{"compound": "BaGa2Al4", "system": "(110) thin film, thickness: approx. 9 Å, indexing: ordered cell, substitution: Ge for outermost Ga", "method": "MS-B86bl", "electron work function [eV]": 3.79}